DFT results

At the r2SCAN+rVV10 level, one Li atom on free-standing monolayer h-BN with a single B vacancy, at 4% biaxial tension (remark: not checked against measurements; leaving the opening costs more) shows a barrier to pass through the sheet from where it lands of 0.92 eV.